Simulation summary

ZrNbGa [P4/nmm]; r2SCAN; cell parameter a: 3.860 Å; cell length c: 7.621 Å; theoretical density: 7.425 g/cm^3; mean NN distance: 2.783 Å; smallest interatomic separation: 2.729 Å
TaFeP [Pnma]; PBEsol; D(E) averaged from about 0.4 eV below to about 0.4 eV above E$_F$: 0.437 states/eV per atom
η-Nb$_3$Cr$_3$C, substitutional Ta on the Nb site, on 1 of 12 sublattice sites; PBEsol; energy of substitution: -0.2 eV
RbCl2F [P4/mmm], (110) surface, 11.2 Å film; r2SCAN; E$_{surf}$: 0.1 J m⁻²
IrRh3, (111) film, about 11 Å thick; r2SCAN; theoretical energy band gap: 0.0 eV
Au$_2$AgIn$_2$Sn [P$\bar{4}$m2], substitutional Li on the Au site, on 1 of 8 sublattice sites; PBEsol; D(E) averaged from about 0.4 eV below to about 0.4 eV above E$_F$: 0.351 states/eV per atom
CaFeIrP2 [I-4m2], (100) surface, 5.8 Å film; HSE06 (remark: doubtful: it includes the strain energy of another functional's geometry); E$_{surf}$: 1.6 J m⁻²
CsScHgF$_6$ [P312], neutral Ne in an interstitial position, 27-atom supercell, referenced to the pure elements; HSE06; formation enthalpy: 0.1 eV
RhSn$_2$, slab cut parallel to the (101) plane, ~11 Å thick, outermost Sn replaced by Ge; PBEsol; D(E) averaged from about 0.2 eV below to about 0.2 eV above E$_F$: 0.560 states/eV per atom
Au$_2$Cu$_3$, slab cut parallel to the (001) plane, ~15 Å thick, outermost Au replaced by Ag; LDA; D(E) averaged from about 0.2 eV below to about 0.2 eV above E$_F$: 0.309 states/eV per atom
KLiS [P4/nmm], (100) surface, 4.3 Å thin film; r2SCAN; E$_{vac}$ − E$_{CBM}$: 0.8 eV
ScIn2Al2N5 [Cm]; HSE06 (remark: doubtful); harmonic mean of the directional hole effective masses: 1.307 m_0
Pb4SnSeTe4 [R-3m], (11-20) surface, 9.0 Å film; HSE06; theoretical E$_g$ (direct): 1.332 eV
Cd$_3$PI$_3$ [Pm], substitutional As on the P site, on 1 of 4 sublattice sites; PBEsol; energy of substitution: 0.0 eV
PtCl2Br2 [#2], Te incorporated on the Br sublattice (Te_Br), 1 in 14; HSE06+D3(BJ) (remark: doubtful); theoretical largest gap near E$_F$: 1.420 eV
Ag$_6$ZnO$_8$ [Fm$\bar{3}$m]; MACE-MPA-0 (machine-learned potential); formation energy: -0.3 eV per atom
Pd$_{14}$CuBi [Amm2], neutral Cu-on-Pd antisite (site 2 of 7), 32-atom supercell, referenced to the pure elements; r2SCAN+SOC; formation enthalpy: -0.2 eV
HfNb$_2$Se$_6$, freestanding sheet; HSE06; D(E) averaged from about 0.4 eV below to about 0.4 eV above E$_F$: 0.396 states/eV per atom
RbGd$_2$CuS$_4$ [Cmcm], substitutional Lu on the Gd site, Lu doping level: 25%; PBEsol; cell parameter a: 3.929 Å; unit-cell parameter b: 13.60 Å; cell length c: 13.56 Å; avg. dopant–NN distance (6 neighbors): 2.691 Å; volumetric strain based on volume per atom: -1.630 %
VS [P$\bar{6}$m2]; r2SCAN; D(E) averaged from about 0.4 eV below to about 0.4 eV above E$_F$: 0.690 states/eV per atom
CaRuGa$_2$ [R$\bar{3}$m], (11$\bar{2}$0) surface, 4.2 Å thin film; PET-MAD-S 1.6 (machine-learned potential); E$_{surf}$: 1.1 J m⁻²
Mo2V2S3Te5 [P3m1], neutral Te vacancy (site 5 of 5), 36-atom cell, from the pure elements; r2SCAN (remark: doubtful: it includes the strain energy of another functional's geometry); formation enthalpy: 0.1 eV
Sc$_2$C$_3$N$_6$ [R$\bar{3}$c], substitutional Ti on the Sc site, on 1 of 8 sublattice sites; r2SCAN (remark: doubtful: the run may have ended in a false, metastable or unconverged electronic or spin state); avg. dopant–NN distance (6 neighbors): 2.140 Å
Sr$_2$CN$_2$ClBr [Cm], substitutional Ga on the C site, Ga doping level: 25%; HSE06; cell parameter a: 10.14 Å; unit-cell parameter b: 4.297 Å; cell length c: 7.438 Å; avg. dopant–NN distance (2 neighbors): 1.753 Å; volumetric strain based on volume per atom: 2.275 %